Relaxed structures from a DFT study of O on As's site at the As core of the Frank partial of vacancy type in GaAs (F-43m)

They can include metastable forms and reference structures, such as a clean host or a free molecule. Learned potentials proposed many of the starting structures, and made any amorphous part.

The defect in the dipole's cell (As307Ga308O, charge -1), relaxed in r2SCAN:
616
Lattice="21.3215 -21.2769 -1.8854 20.0624 21.2769 1.9412 0 0 16.0337" pbc="T T T"
Ga 10.278 -3.609 -0.051
Ga 26.29 -11.044 0.044
As 26.292 -8.585 0.041
Ga 28.543 -7.624 0.019
Ga 7.859 -6.625 0.042
As 21.711 -5.309 0.049
As 28.516 -5.214 0.027
As 14.843 -4.942 0.05
Ga 24.012 -4.544 0.043
As 7.913 -4.156 0.031
Ga 30.56 -3.89 0.041
Ga 3.353 -2.954 0.028
As 24.107 -2.109 0.036
Ga 29.549 -1.704 0.034
Ga 26.37 -1.226 0.024
As 3.502 -0.47 0.038
As 37.709 -0.36 0.049
As 19.105 -18.343 0.09
Ga 21.495 -17.58 0.092
As 21.581 -15.117 0.074
Ga 23.941 -14.339 0.066
Ga 16.942 -14.099 0.076
As 23.968 -11.875 0.056
As 16.998 -11.633 0.068
Ga 19.345 -10.948 0.065
Ga 12.425 -10.394 0.074
As 19.379 -8.498 0.059
As 12.443 -7.939 0.082
Ga 21.702 -7.754 0.054
As 33.076 -7.495 0.055
Ga 14.811 -7.374 0.052
Ga 35.27 -6.285 0.065
Ga 17.193 -4.327 0.054
As 35.281 -3.75 0.058
Ga 37.636 -2.859 0.06
As 17.25 -1.911 0.068
Ga 19.562 -1.171 0.055
Ga 12.721 -0.639 0.064
As 12.633 1.654 0.854
Ga 9.561 7.394 1.944
As 9.575 9.903 1.931
Ga 29.699 -10.641 2.024
As 29.765 -8.173 2.037
Ga 25.155 -7.768 2.048
Ga 31.895 -6.799 2.05
As 25.155 -5.317 2.045
Ga 27.416 -4.392 2.032
As 31.892 -4.284 2.047
As 4.514 -3.818 2.03
Ga 6.907 -3.128 2.037
As 27.734 -1.96 2.032
Ga 22.999 -1.249 2.044
As 7.201 -0.608 2.033
As 34.066 -0.309 2.042
Ga 4.824 0.328 2.014
Ga 31.875 0.993 2.029
As 22.991 1.179 2.036
As 16.266 1.317 2.05
Ga 25.298 1.953 2.03
Ga 18.525 2.091 2.04
As 4.965 2.822 1.994
As 32.153 3.479 2.02
Ga 7.368 3.619 2.008
Ga 34.539 4.033 2.023
O 11.953 4.425 2.033
As 25.297 4.361 2.02
As 18.522 4.52 2.028
Ga 27.642 4.931 2.018
Ga 13.771 5.117 2.026
Ga 20.809 5.303 2.019
As 7.351 6.174 1.959
As 34.647 6.521 2.011
As 27.719 7.366 2.004
As 13.983 7.547 1.976
As 20.832 7.741 1.993
Ga 30.097 7.872 2.006
Ga 16.239 8.516 1.982
Ga 23.146 8.482 1.996
As 30.119 10.33 1.997
As 23.179 10.925 1.984
As 16.269 10.976 1.966
Ga 11.686 11.276 1.953
Ga 25.518 11.611 1.988
Ga 18.576 11.838 1.973
As 25.558 14.059 1.976
As 18.621 14.301 1.962
Ga 20.963 15.096 1.969
As 21.041 17.558 1.959
As 22.684 -18.404 2.1
Ga 17.936 -17.49 2.093
As 25.116 -15.144 2.074
As 18.059 -15.01 2.08
Ga 20.422 -14.278 2.079
Ga 27.461 -14.289 2.057
As 20.478 -11.814 2.069
As 27.474 -11.787 2.054
As 13.543 -11.329 2.068
Ga 22.816 -11.046 2.063
Ga 15.896 -10.71 2.07
As 22.843 -8.587 2.056
As 15.921 -8.26 2.066
As 8.957 -7.555 2.051
Ga 18.27 -7.62 2.063
Ga 11.307 -6.947 2.056
As 18.297 -5.185 2.06
As 11.328 -4.465 2.054
Ga 20.612 -4.453 2.055
Ga 13.737 -4.094 2.066
Ga 34.055 -2.943 2.053
As 20.693 -2.017 2.05
As 13.712 -1.703 2.074
Ga 16.088 -1.07 2.057
Ga 38.952 0.453 2.05
As 12.664 1.652 3.36
Ga 11.142 4.023 3.844
As 10.764 6.675 3.923
As 19.97 20.875 3.947
As 12.446 -7.928 4.037
Ga 28.524 -7.593 4.04
As 28.505 -5.192 4.044
Ga 30.559 -3.886 4.049
Ga 3.357 -2.945 4.025
As 17.251 -1.904 4.046
Ga 29.549 -1.702 4.019
Ga 19.563 -1.167 4.044
Ga 26.376 -1.234 4.048
As 3.51 -0.462 3.996
Ga 1.168 0.4 3.992
As 30.536 0.499 4.039
Ga 35.359 0.514 4.037
As 26.402 1.148 4.044
Ga 21.861 2.018 4.039
Ga 15 2.084 3.962
As 8.689 2.823 3.96
As 35.615 3.048 4.032
Ga 3.76 3.656 3.991
As 28.734 4.121 4.041
As 15.073 4.487 4.003
As 21.905 4.453 4.028
Ga 31.121 4.484 4.036
Ga 24.212 5.194 4.039
Ga 17.345 5.339 3.993
As 31.206 6.943 4.016
Ga 33.571 7.487 4.018
As 24.264 7.625 4
As 17.411 7.77 3.986
Ga 12.777 8.146 3.977
Ga 26.603 8.282 3.987
Ga 19.71 8.579 3.994
As 12.868 10.623 3.963
As 26.636 10.717 3.986
As 19.735 11.028 3.979
Ga 29.01 11.261 3.998
Ga 15.092 11.726 3.97
Ga 22.062 11.798 3.984
As 15.137 14.219 3.957
As 22.117 14.257 3.974
Ga 24.472 14.983 3.981
Ga 17.452 15.113 3.963
As 17.498 17.588 3.952
Ga 19.868 18.396 3.958
As 19.107 -18.343 4.101
Ga 21.497 -17.583 4.105
As 21.578 -15.119 4.087
Ga 23.936 -14.342 4.082
Ga 16.942 -14.104 4.082
As 23.962 -11.877 4.071
As 16.999 -11.638 4.073
Ga 19.348 -10.95 4.073
Ga 26.279 -11.04 4.06
Ga 12.432 -10.382 4.056
As 26.286 -8.58 4.057
As 19.383 -8.5 4.066
Ga 21.707 -7.757 4.062
As 33.071 -7.47 4.059
Ga 14.813 -7.366 4.078
Ga 7.858 -6.617 4.054
Ga 35.27 -6.272 4.066
As 21.717 -5.311 4.057
As 14.843 -4.933 4.083
Ga 24.019 -4.547 4.052
Ga 17.193 -4.32 4.064
As 7.91 -4.143 4.055
As 35.28 -3.742 4.056
Ga 37.636 -2.854 4.066
As 24.111 -2.113 4.051
Ga 12.714 -0.652 4.094
As 37.709 -0.356 4.054
Ga 8.344 0.257 4.114
As 19.564 1.264 4.072
Ga 10.276 -3.602 4.154
As 10.377 -1.18 4.792
Ga 28.615 1.829 4.798
Ga 9.524 7.457 5.846
As 7.338 6.21 5.947
As 9.553 9.958 5.906
Ga 11.673 11.31 5.945
Ga 29.69 -10.628 6.021
As 29.763 -8.162 6.044
As 4.485 -3.825 6.035
Ga 6.854 -3.111 6.04
As 6.964 -0.566 6.028
Ga 4.689 0.369 6.016
Ga 31.935 0.873 6.04
As 22.946 1.168 6.042
Ga 25.225 1.912 6.036
As 4.989 2.848 5.982
As 32.151 3.416 6.03
Ga 7.436 3.67 5.965
Ga 34.525 4.024 6.035
As 25.339 4.342 6.023
As 18.462 4.539 6.023
Ga 27.667 5.066 6.022
Ga 20.771 5.292 6.019
As 34.645 6.514 6.026
As 13.994 7.494 5.973
As 27.704 7.463 6.01
As 20.842 7.735 5.994
Ga 30.1 7.891 6.014
Ga 16.234 8.502 5.99
Ga 23.155 8.483 6
As 30.127 10.345 6.005
As 23.181 10.927 5.989
As 16.274 10.967 5.974
Ga 25.525 11.596 5.995
Ga 18.58 11.838 5.981
As 25.562 14.051 5.987
As 18.623 14.302 5.969
Ga 20.965 15.099 5.974
As 21.045 17.562 5.962
As 22.702 -18.402 6.109
Ga 17.937 -17.489 6.104
As 25.124 -15.143 6.091
As 18.058 -15.009 6.091
Ga 20.42 -14.278 6.09
Ga 27.474 -14.297 6.078
As 20.478 -11.814 6.08
As 27.476 -11.791 6.067
As 13.533 -11.309 6.074
Ga 22.816 -11.045 6.076
Ga 15.895 -10.726 6.077
As 22.844 -8.586 6.069
As 15.925 -8.282 6.07
Ga 25.156 -7.765 6.064
As 8.971 -7.56 6.056
Ga 18.27 -7.627 6.07
Ga 11.356 -7.072 6.065
Ga 31.891 -6.784 6.058
As 25.158 -5.314 6.06
As 18.296 -5.193 6.065
As 11.409 -4.643 6.062
Ga 20.609 -4.46 6.061
Ga 27.42 -4.391 6.059
As 31.889 -4.269 6.06
Ga 13.742 -3.985 6.072
Ga 34.07 -2.955 6.062
As 20.668 -2.026 6.056
As 27.755 -1.959 6.052
As 13.854 -1.539 6.085
Ga 22.979 -1.259 6.051
Ga 16.206 -1.028 6.066
As 34.127 -0.337 6.051
Ga 38.961 0.452 6.059
As 16.053 1.372 6.076
Ga 18.379 2.113 6.051
As 12.039 3.492 6.12
Ga 13.908 5.046 6.064
As 10.384 -1.167 7.321
Ga 28.614 1.832 7.272
Ga 8.34 0.251 7.94
As 10.678 6.899 7.876
As 12.87 10.657 7.95
As 7.913 -4.144 8.03
Ga 10.278 -3.595 7.964
Ga 3.36 -2.941 8.039
Ga 26.375 -1.229 8.043
As 3.512 -0.457 8.044
Ga 1.171 0.403 8.029
As 30.533 0.501 8.039
As 26.402 1.153 8.032
As 19.565 1.262 8.028
Ga 21.861 2.019 8.043
As 8.609 2.851 8.011
As 35.617 3.046 8.04
Ga 3.787 3.658 7.992
As 28.731 4.128 8.01
As 21.907 4.454 8.017
Ga 31.12 4.485 8.018
Ga 24.213 5.194 8.004
As 31.205 6.945 8.017
Ga 33.566 7.501 8.023
As 24.261 7.625 8.01
As 17.444 7.775 7.987
Ga 12.815 8.192 7.953
Ga 26.601 8.28 8.03
Ga 19.734 8.584 7.994
As 26.633 10.714 8.01
As 19.746 11.033 7.985
Ga 29.005 11.26 8.007
Ga 15.102 11.748 7.968
Ga 22.069 11.8 7.991
As 15.139 14.237 7.961
As 22.114 14.257 7.981
Ga 24.465 14.979 7.984
Ga 17.458 15.125 7.969
As 17.504 17.598 7.959
Ga 19.878 18.405 7.965
As 19.997 20.883 7.954
As 19.112 -18.342 8.109
Ga 21.506 -17.581 8.112
As 21.581 -15.117 8.097
Ga 23.939 -14.341 8.094
Ga 16.943 -14.1 8.094
As 23.967 -11.876 8.083
As 16.999 -11.635 8.085
Ga 26.287 -11.04 8.076
Ga 19.347 -10.949 8.082
Ga 12.425 -10.393 8.089
As 26.291 -8.582 8.071
As 19.382 -8.499 8.075
As 12.442 -7.937 8.095
Ga 21.705 -7.755 8.072
Ga 28.541 -7.617 8.07
As 33.07 -7.464 8.066
Ga 14.811 -7.377 8.063
Ga 7.862 -6.617 8.051
Ga 35.272 -6.27 8.079
As 21.715 -5.309 8.066
As 28.515 -5.209 8.066
As 14.845 -4.944 8.053
Ga 24.016 -4.544 8.063
Ga 17.194 -4.326 8.068
Ga 30.561 -3.888 8.071
As 35.281 -3.74 8.074
Ga 37.639 -2.853 8.076
As 24.11 -2.11 8.054
As 17.252 -1.909 8.081
Ga 29.55 -1.703 8.058
Ga 19.564 -1.169 8.069
Ga 12.714 -0.604 8.068
As 37.712 -0.356 8.067
Ga 35.361 0.513 8.064
Ga 10.788 4.378 8.051
As 15.119 4.503 8.101
Ga 17.385 5.344 8.06
Ga 14.977 2.101 8.187
As 12.613 1.732 8.801
Ga 9.479 7.56 9.856
As 9.53 10.021 9.932
Ga 11.683 11.321 9.947
As 4.508 -3.823 10.044
Ga 6.898 -3.148 10.04
As 7.18 -0.637 10.02
Ga 4.821 0.327 10.03
Ga 31.875 0.992 10.048
As 22.989 1.182 10.05
Ga 25.296 1.956 10.044
As 4.98 2.826 10.018
As 32.153 3.478 10.037
Ga 7.391 3.616 10.008
Ga 34.538 4.033 10.04
As 25.29 4.364 10.032
As 18.548 4.522 10.037
Ga 27.637 4.933 10.033
Ga 20.829 5.304 10.03
As 7.357 6.188 9.973
As 34.647 6.521 10.028
As 27.716 7.367 10.021
As 14.089 7.654 9.952
As 20.842 7.745 10.011
Ga 30.095 7.872 10.023
Ga 23.153 8.485 10.013
Ga 16.331 8.579 9.984
As 30.118 10.331 10.013
As 23.184 10.93 10
As 16.304 11.022 9.976
Ga 25.522 11.615 10.004
Ga 18.607 11.866 9.986
As 25.561 14.064 9.991
As 18.636 14.323 9.976
Ga 20.976 15.11 9.983
As 21.05 17.571 9.974
As 22.698 -18.405 10.124
Ga 17.937 -17.491 10.11
As 25.127 -15.149 10.1
As 18.058 -15.011 10.099
Ga 20.42 -14.278 10.1
Ga 27.477 -14.302 10.082
As 20.477 -11.814 10.088
As 27.48 -11.799 10.084
As 13.542 -11.329 10.082
Ga 22.814 -11.046 10.085
Ga 15.895 -10.711 10.085
Ga 29.711 -10.673 10.094
As 22.842 -8.587 10.077
As 15.92 -8.26 10.079
As 29.773 -8.197 10.085
Ga 25.153 -7.766 10.074
As 8.954 -7.552 10.064
Ga 18.27 -7.622 10.077
Ga 11.305 -6.951 10.07
Ga 31.897 -6.807 10.081
As 25.154 -5.315 10.068
As 18.298 -5.187 10.073
As 11.324 -4.469 10.067
Ga 20.611 -4.452 10.069
Ga 27.416 -4.391 10.067
As 31.894 -4.29 10.073
Ga 13.734 -4.11 10.064
Ga 34.056 -2.946 10.073
As 20.694 -2.015 10.064
As 27.734 -1.959 10.061
As 13.716 -1.716 10.056
Ga 22.999 -1.246 10.059
Ga 16.094 -1.081 10.073
As 34.066 -0.31 10.06
Ga 38.956 0.454 10.068
As 16.265 1.308 10.073
Ga 18.528 2.093 10.058
Ga 13.992 5.259 10.117
As 11.569 4.761 10.499
As 12.735 1.528 11.307
As 10.853 6.855 11.727
Ga 12.892 8.263 11.939
Ga 3.357 -2.951 12.043
Ga 29.55 -1.706 12.042
As 3.51 -0.468 12.014
Ga 1.17 0.399 12.012
Ga 15.038 2.114 11.996
As 8.553 2.619 12.045
As 35.615 3.047 12.048
Ga 3.781 3.65 12.023
As 21.909 4.455 12.049
Ga 17.447 5.347 12.039
As 31.204 6.944 12.032
Ga 33.569 7.487 12.034
As 24.262 7.627 12.021
As 17.434 7.779 12.008
Ga 26.602 8.283 12.005
Ga 19.728 8.587 12.017
As 12.888 10.699 11.958
As 26.635 10.718 12.003
As 19.744 11.036 11.997
Ga 29.009 11.263 12.013
Ga 15.124 11.762 11.98
Ga 22.069 11.801 12.002
As 15.147 14.242 11.97
As 22.118 14.259 11.99
Ga 24.471 14.98 11.998
Ga 17.464 15.127 11.979
As 17.505 17.597 11.968
Ga 19.875 18.402 11.974
As 19.976 20.88 11.962
As 19.106 -18.345 12.117
Ga 21.495 -17.585 12.121
As 21.58 -15.12 12.105
Ga 23.94 -14.344 12.103
Ga 16.939 -14.103 12.099
As 23.964 -11.879 12.09
As 16.996 -11.637 12.09
Ga 26.282 -11.045 12.084
Ga 19.344 -10.95 12.09
Ga 12.431 -10.384 12.072
As 26.287 -8.585 12.078
As 19.378 -8.5 12.083
As 12.445 -7.931 12.052
Ga 21.702 -7.755 12.079
Ga 28.532 -7.61 12.08
As 33.078 -7.496 12.081
Ga 14.811 -7.367 12.09
Ga 7.854 -6.623 12.071
Ga 35.273 -6.28 12.088
As 21.712 -5.309 12.074
As 28.51 -5.205 12.073
As 14.841 -4.933 12.091
Ga 24.013 -4.543 12.07
Ga 17.193 -4.329 12.078
As 7.901 -4.15 12.071
Ga 30.561 -3.891 12.076
As 35.282 -3.747 12.075
Ga 37.638 -2.856 12.084
As 24.106 -2.109 12.068
As 17.256 -1.913 12.06
Ga 19.566 -1.167 12.059
Ga 26.37 -1.229 12.065
Ga 12.709 -0.761 12.098
As 37.71 -0.357 12.07
As 30.535 0.496 12.056
Ga 35.359 0.512 12.055
As 26.4 1.153 12.059
As 19.566 1.263 12.089
Ga 21.863 2.02 12.056
As 28.73 4.12 12.056
As 15.196 4.504 12.056
Ga 31.118 4.484 12.052
Ga 24.215 5.195 12.057
Ga 10.272 -3.631 12.175
Ga 8.249 0.118 12.151
Ga 11.012 3.116 12.202
As 10.36 -1.211 12.81
Ga 28.615 1.829 12.814
Ga 9.622 7.214 13.927
As 9.629 9.793 13.913
Ga 29.752 -10.739 14.041
Ga 4.678 0.344 14.046
As 4.995 2.822 14.031
As 32.149 3.415 14.045
As 25.338 4.345 14.043
Ga 13.923 5.069 14.029
Ga 27.667 5.065 14.039
As 7.365 6.132 13.953
As 34.643 6.514 14.041
As 13.983 7.517 13.974
As 27.704 7.463 14.028
As 20.839 7.734 14.024
Ga 30.099 7.892 14.03
Ga 16.234 8.506 14.004
Ga 23.152 8.483 14.024
As 30.125 10.346 14.021
As 23.179 10.925 14.01
As 16.275 10.971 13.99
Ga 11.688 11.273 13.974
Ga 25.524 11.592 14.014
Ga 18.581 11.839 13.998
As 25.558 14.046 14.005
As 18.624 14.303 13.986
Ga 20.965 15.098 13.991
As 21.044 17.561 13.979
As 22.69 -18.407 14.127
Ga 17.934 -17.49 14.118
As 25.139 -15.15 14.101
As 18.055 -15.009 14.106
Ga 20.418 -14.277 14.105
Ga 27.502 -14.315 14.092
As 20.475 -11.813 14.095
As 27.493 -11.812 14.074
As 13.531 -11.309 14.091
Ga 22.811 -11.043 14.09
Ga 15.893 -10.723 14.094
As 22.839 -8.584 14.084
As 15.921 -8.278 14.088
As 29.79 -8.243 14.054
Ga 25.15 -7.764 14.078
As 8.968 -7.562 14.075
Ga 18.267 -7.627 14.087
Ga 11.355 -7.084 14.084
Ga 31.897 -6.818 14.081
As 25.153 -5.312 14.074
As 18.292 -5.194 14.083
As 11.41 -4.659 14.083
Ga 20.605 -4.459 14.078
Ga 27.413 -4.383 14.07
As 31.897 -4.295 14.077
Ga 13.746 -4.005 14.092
As 4.471 -3.844 14.055
Ga 6.84 -3.153 14.077
Ga 34.071 -2.965 14.08
As 20.665 -2.026 14.074
As 27.749 -1.953 14.064
As 13.86 -1.564 14.108
Ga 22.975 -1.258 14.068
Ga 16.212 -1.041 14.077
As 6.937 -0.626 14.1
As 34.126 -0.342 14.068
Ga 38.96 0.449 14.077
Ga 31.935 0.872 14.056
As 22.947 1.169 14.059
As 16.059 1.358 14.101
Ga 25.225 1.915 14.053
Ga 18.387 2.106 14.073
Ga 7.454 3.596 14.072
Ga 34.523 4.024 14.05
As 18.495 4.533 14.078
Ga 20.795 5.291 14.056
As 12.198 3.372 14.276
As 10.387 -1.188 15.338
Ga 28.615 1.831 15.288
Ga 8.352 0.234 15.983
Ga 1.164 0.397 16.05
As 26.401 1.155 16.048
As 19.571 1.258 16.049
Ga 3.771 3.649 16.015
As 28.732 4.127 16.027
Ga 31.121 4.485 16.034
Ga 24.219 5.193 16.03
As 10.777 6.672 15.995
As 31.205 6.945 16.033
Ga 33.566 7.501 16.039
As 24.262 7.624 16.031
As 17.407 7.768 16.017
Ga 12.804 8.146 15.989
Ga 26.601 8.279 16.049
Ga 19.706 8.575 16.019
As 12.87 10.622 15.981
As 26.632 10.712 16.029
As 19.731 11.024 16.005
Ga 29.003 11.259 16.025
Ga 15.095 11.731 15.989
Ga 22.058 11.79 16.011
As 15.138 14.224 15.981
As 22.104 14.246 15.999
Ga 24.454 14.964 16.003
Ga 17.455 15.117 15.988
As 17.503 17.592 15.977
Ga 19.876 18.4 15.983
As 19.996 20.878 15.971
As 30.533 0.499 16.055
Ga 35.359 0.511 16.079
Ga 21.866 2.016 16.062
As 8.692 2.816 16.108
As 35.614 3.045 16.055
As 15.081 4.496 16.095
As 21.916 4.451 16.052
Ga 17.356 5.338 16.089
Ga 14.956 2.092 16.196
Ga 11.089 4.116 16.316
